DFT results

Q: What does r2SCAN meta-GGA give for GaMn$_5$Ti$_6$ (space group Immm)?
A: The electrons per atom (filled shells, Ti 3d) is 2.9, the band centre from the Fermi level (filled shells, Ti 3d) is -1.71 eV, the electrons per atom (filled shells, Mn 3d) is 5.9, the band centre from the Fermi level (filled shells, Mn 3d) is -2.03 eV, the electrons per atom (filled shells, Ga 4s) is 1.3 and the band centre from the Fermi level (filled shells, Ga 4s) is -7.01 eV.

Task: estimate the r2SCAN meta-GGA result for Sc4AsP2S (space group P2/m).
Answer: electrons per atom (filled shells, P 3p) 4.1, band centre from the Fermi level (filled shells, P 3p) -3.33 eV, electrons per atom (filled shells, S 3p) 4.8 and band centre from the Fermi level (filled shells, S 3p) -4.95 eV

Task: estimate the r²SCAN+rVV10 result for Nb3TeAt7 (space group P3m1).
Answer: electrons per atom (filled shells, At 6p) 5.1 and band centre from the valence band top (filled shells, At 6p) -2.79 eV

Task: estimate the r2SCAN meta-GGA result for FeSn$_4$ (space group P4/mmm).
Answer: electrons per atom (filled shells, Fe 3d) 6.8, band centre from the Fermi level (filled shells, Fe 3d) -2.98 eV, electrons per atom (filled shells, Sn 5s) 1.5, band centre from the Fermi level (filled shells, Sn 5s) -7.44 eV, electrons per atom (filled shells, Sn 5p) 2.6 and band centre from the Fermi level (filled shells, Sn 5p) -3.45 eV

Q: What does r2SCAN meta-GGA give for LiNb$_2$O$_4$ (space group Pnnm)?
A: The electrons per atom (filled shells, Nb 4d) is 3.1, the band centre from the Fermi level (filled shells, Nb 4d) is -3.56 eV, the electrons per atom (filled shells, O 2p) is 4.9 and the band centre from the Fermi level (filled shells, O 2p) is -4.67 eV.

Task: estimate the r2SCAN meta-GGA result for TiNb3Ru4 (space group P4/mmm).
Answer: electrons per atom (filled shells, Ti 3d) 2.7, band centre from the Fermi level (filled shells, Ti 3d) -3.04 eV, electrons per atom (filled shells, Nb 4d) 4.0, band centre from the Fermi level (filled shells, Nb 4d) -3.21 eV, electrons per atom (filled shells, Ru 4d) 7.3 and band centre from the Fermi level (filled shells, Ru 4d) -3.29 eV

Task: estimate the r²SCAN+rVV10 result for Cl$_6$IP (space group P-42$_1$m).
Answer: electrons per atom (filled shells, P 3p) 1.6, band centre from the valence band top (filled shells, P 3p) -7.41 eV, electrons per atom (filled shells, I 5p) 4.8, band centre from the valence band top (filled shells, I 5p) -1.18 eV, electrons per atom (filled shells, Cl 3p) 5.2 and band centre from the valence band top (filled shells, Cl 3p) -3.56 eV

Task: estimate the r2SCAN meta-GGA result for Ag$_2$Al$_2$Zn$_3$ (space group C2/m).
Answer: electrons per atom (filled shells, Ag 4d) 9.8, band centre from the Fermi level (filled shells, Ag 4d) -5.90 eV, electrons per atom (filled shells, Zn 3d) 10, band centre from the Fermi level (filled shells, Zn 3d) -7.90 eV, electrons per atom (filled shells, Al 3p) 2.6 and band centre from the Fermi level (filled shells, Al 3p) -4.26 eV

Task: estimate the r²SCAN+rVV10 result for Cs2NaLuBi2 (space group Ibam).
Answer: electrons per atom (filled shells, Cs 5p) 6.0, band centre from the valence band top (filled shells, Cs 5p) -9.55 eV, electrons per atom (filled shells, Lu 5d) 1.8, electrons per atom (filled shells, Lu 4f) 14, band centre from the valence band top (filled shells, Lu 4f) -5.10 eV and electrons per atom (filled shells, Bi 6s) 1.7

Task: estimate the r2SCAN meta-GGA result for AgCl$_5$Na$_4$ (space group Immm).
Answer: electrons per atom (filled shells, Ag 4d) 9.9, band centre from the valence band top (filled shells, Ag 4d) -1.75 eV, electrons per atom (filled shells, Cl 3p) 5.7 and band centre from the valence band top (filled shells, Cl 3p) -2.58 eV

Q: What does r2SCAN meta-GGA give for Sr2Pd4Ge3Si (space group P-4m2)?
A: The electrons per atom (filled shells, Si 3p) is 3.0 and the band centre from the Fermi level (filled shells, Si 3p) is -3.08 eV.

Q: What does r²SCAN+rVV10 give for La$_3$Sb$_2$Y (space group Ibam)?
A: The electrons per atom (filled shells, Sb 5s) is 1.5, the band centre from the Fermi level (filled shells, Sb 5s) is -9.43 eV, the electrons per atom (filled shells, Sb 5p) is 3.7 and the band centre from the Fermi level (filled shells, Sb 5p) is -2.76 eV.

Q: What does r²SCAN+rVV10 give for C4H3BF2LiNO4 (space group Pnma)?
A: The electrons per atom (filled shells, B 2p) is 0.9, the band centre from the valence band top (filled shells, B 2p) is -6.39 eV, the electrons per atom (filled shells, C 2p) is 2.3, the band centre from the valence band top (filled shells, C 2p) is -4.45 eV, the electrons per atom (filled shells, O 2p) is 4.7 and the band centre from the valence band top (filled shells, O 2p) is -3.37 eV.

Task: estimate the r2SCAN meta-GGA result for Heusler Cu$_2$InMn.
Answer: electrons per atom (filled shells, In 5p) 3.1 and band centre from the Fermi level (filled shells, In 5p) -3.50 eV

Q: What does r²SCAN+rVV10 give for cubic perovskite Cl$_3$CsSn?
A: The electrons per atom (filled shells, Cs 5p) is 6.0, the band centre from the valence band top (filled shells, Cs 5p) is -9.62 eV, the electrons per atom (filled shells, Sn 5s) is 1.8, the band centre from the valence band top (filled shells, Sn 5s) is -6.20 eV, the electrons per atom (filled shells, Sn 5p) is 1.4 and the electrons per atom (filled shells, Cl 3p) is 5.5.

Task: estimate the r2SCAN meta-GGA result for In$_3$Ru$_2$Y$_2$ (space group C2/m).
Answer: electrons per atom (filled shells, In 5p) 2.1 and band centre from the Fermi level (filled shells, In 5p) -2.81 eV

Q: What does r2SCAN meta-GGA give for AlBa$_2$LiO$_4$ (space group P2$_1$/m)?
A: The electrons per atom (filled shells, Ba 5p) is 5.9, the band centre from the valence band top (filled shells, Ba 5p) is -10.69 eV, the electrons per atom (filled shells, Al 3p) is 0.7, the band centre from the valence band top (filled shells, Al 3p) is -2.38 eV, the electrons per atom (filled shells, O 2p) is 5.4 and the band centre from the valence band top (filled shells, O 2p) is -1.41 eV.

Q: What does r2SCAN meta-GGA give for Ba$_2$LaO$_6$Ru (space group C2/m)?
A: The electrons per atom (filled shells, Ru 4d) is 5.5, the band centre from the valence band top (filled shells, Ru 4d) is -4.03 eV, the electrons per atom (filled shells, O 2p) is 5.0 and the band centre from the valence band top (filled shells, O 2p) is -2.34 eV.

Q: What does r2SCAN meta-GGA give for Co2NbGa (space group Fm-3m)?
A: The electrons per atom (filled shells, Ga 4p) is 2.6 and the band centre from the Fermi level (filled shells, Ga 4p) is -3.62 eV.

Q: What does r2SCAN meta-GGA give for AgCoS$_2$ (space group R3m)?
A: The electrons per atom (filled shells, Ag 4d) is 9.8, the band centre from the valence band top (filled shells, Ag 4d) is -3.86 eV, the electrons per atom (filled shells, Co 3d) is 7.6, the band centre from the valence band top (filled shells, Co 3d) is -1.69 eV, the electrons per atom (filled shells, S 3p) is 4.6 and the band centre from the valence band top (filled shells, S 3p) is -3.76 eV.

Q: What does r2SCAN meta-GGA give for AuLa$_2$Mg$_4$Ni (space group Amm2)?
A: The electrons per atom (filled shells, La 5d) is 2.8, the band centre from the Fermi level (filled shells, La 5d) is -1.71 eV, the electrons per atom (filled shells, La 4f) is 0.2, the band centre from the Fermi level (filled shells, La 4f) is -1.27 eV, the electrons per atom (filled shells, Ni 3d) is 9.0 and the band centre from the Fermi level (filled shells, Ni 3d) is -1.63 eV.

Q: What does r2SCAN meta-GGA give for SrRh6SiP3 (space group P-6m2)?
A: The electrons per atom (filled shells, Rh 4d) is 8.4, the band centre from the Fermi level (filled shells, Rh 4d) is -3.20 eV, the electrons per atom (filled shells, Si 3p) is 2.7, the band centre from the Fermi level (filled shells, Si 3p) is -4.96 eV, the electrons per atom (filled shells, P 3p) is 3.5 and the band centre from the Fermi level (filled shells, P 3p) is -4.92 eV.

Q: What does r²SCAN+rVV10 give for NiTe$_8$Ti$_4$ (space group C2/m)?
A: The electrons per atom (filled shells, Ni 3d) is 8.9, the band centre from the Fermi level (filled shells, Ni 3d) is -1.88 eV, the electrons per atom (filled shells, Ti 3d) is 2.9, the band centre from the Fermi level (filled shells, Ti 3d) is -2.35 eV, the electrons per atom (filled shells, Te 5s) is 1.8 and the band centre from the Fermi level (filled shells, Te 5s) is -11.62 eV.

Q: What does r2SCAN meta-GGA give for GaLi$_4$O$_6$Sb (space group C2)?
A: The electrons per atom (filled shells, Ga 4s) is 0.5, the band centre from the valence band top (filled shells, Ga 4s) is -5.11 eV, the electrons per atom (filled shells, Ga 4p) is 0.8, the band centre from the valence band top (filled shells, Ga 4p) is -3.19 eV, the electrons per atom (filled shells, Sb 5s) is 0.7 and the band centre from the valence band top (filled shells, Sb 5s) is -7.18 eV.

Q: What does r2SCAN meta-GGA give for F$_4$In$_2$Y (space group I4/mmm)?
A: The electrons per atom (filled shells, Y 4d) is 0.9, the band centre from the Fermi level (filled shells, Y 4d) is -6.57 eV, the electrons per atom (filled shells, In 5s) is 1.3, the band centre from the Fermi level (filled shells, In 5s) is -4.83 eV, the electrons per atom (filled shells, In 5p) is 1.3 and the band centre from the Fermi level (filled shells, In 5p) is -3.25 eV.

Q: What does r2SCAN meta-GGA give for CdS2O7 (space group P21/c)?
A: The electrons per atom (filled shells, Cd 4d) is 10, the band centre from the valence band top (filled shells, Cd 4d) is -5.65 eV, the electrons per atom (filled shells, S 3p) is 1.3, the band centre from the valence band top (filled shells, S 3p) is -6.31 eV, the electrons per atom (filled shells, O 2p) is 4.9 and the band centre from the valence band top (filled shells, O 2p) is -2.93 eV.

Task: estimate the r2SCAN meta-GGA result for Am$_2$ClO$_2$ (space group P-3m1).
Answer: electrons per atom (filled shells, Am 6d) 1.1, band centre from the Fermi level (filled shells, Am 6d) -5.04 eV, electrons per atom (filled shells, Am 5f) 6.5, band centre from the Fermi level (filled shells, Am 5f) -0.68 eV, electrons per atom (filled shells, O 2p) 4.7 and band centre from the Fermi level (filled shells, O 2p) -4.67 eV

Q: What does r2SCAN meta-GGA give for Nb$_4$Pd (space group C2/m)?
A: The electrons per atom (filled shells, Nb 4d) is 4.2, the band centre from the Fermi level (filled shells, Nb 4d) is -1.96 eV, the electrons per atom (filled shells, Pd 4d) is 9.1 and the band centre from the Fermi level (filled shells, Pd 4d) is -3.64 eV.

Task: estimate the r²SCAN+rVV10 result for KUTiTe5 (space group Pmma).
Answer: electrons per atom (filled shells, K 3p) 6.0, band centre from the Fermi level (filled shells, K 3p) -14.67 eV, electrons per atom (filled shells, U 6d) 2.6, electrons per atom (filled shells, U 5f) 3.0, band centre from the Fermi level (filled shells, U 5f) -0.73 eV and electrons per atom (filled shells, Ti 3d) 2.8

Q: What does r2SCAN meta-GGA give for GdNaOSe (space group I-4m2)?
A: The electrons per atom (filled shells, Gd 5d) is 1.4, the band centre from the valence band top (filled shells, Gd 5d) is -3.73 eV, the electrons per atom (filled shells, Gd 4f) is 7.1, the band centre from the valence band top (filled shells, Gd 4f) is -4.33 eV, the electrons per atom (filled shells, O 2p) is 4.8 and the band centre from the valence band top (filled shells, O 2p) is -3.96 eV.

Q: What does r2SCAN meta-GGA give for Al$_4$IrPdSc$_2$ (space group Amm2)?
A: The electrons per atom (filled shells, Al 3p) is 2.3 and the band centre from the Fermi level (filled shells, Al 3p) is -3.13 eV.

Task: estimate the r2SCAN meta-GGA result for In (space group Cmcm).
Answer: electrons per atom (filled shells, In 5s) 1.3, band centre from the Fermi level (filled shells, In 5s) -4.61 eV, electrons per atom (filled shells, In 5p) 1.7 and band centre from the Fermi level (filled shells, In 5p) -3.47 eV